RbYSe2 [R-3m] by r2SCAN+rVV10 -> reaction energy for release of solid selenium 4.09 eV per Se atom, weight loss as selenium in the first decomposition step 47.5 %
Sc2IrO6 [P312] by DFT-r2SCAN -> formation energy from the elements -2.4 eV atom⁻¹
K2SrP4O12 [I-4] by DD-r2SCANH with spin-orbit coupling -> DD-r2SCANH minimum direct gap minus fundamental gap 0.07 eV
Cu3Si2S6 [P1], non-spin-polarized by DFT-PBE -> density 3.50 g/cm3, E_coh 3.90 eV atom⁻¹, density of states at the Fermi level 0.71 per eV per atom
BaFeCu5As2 [Pmm2] by r2SCAN+rVV10 -> max. atomic moment 2.87 Bohr magnetons, volume magnetization μ_0M 0.00 T, absolute DOS spin polarization at E_F 0.0 %, energy gain of the FM state over the most stable alternative spin configuration -60 meV per magnetic atom
SrCrF4 [I4/mcm] by spin-polarised G0W0 from HSE06 (with PBE+U's spin-orbit coupling added) -> splitting between majority- and minority-spin CBMs (HSE06-based G0W0, SOC included) 0.75 eV, G0W0(HSE06) quasiparticle gap including SOC 6.71 eV, separation between the CBM and the lowest empty d state in spin-orbit-corrected one-shot GW starting from HSE06 1.29 eV
Ta2VC2 [R-3m] by r2SCAN+rVV10 -> calculated band gap E_g 0.0 eV
Be2(PO4)F [C2/c] by DFT-r2SCAN -> net magnetization 0.0 μB/atom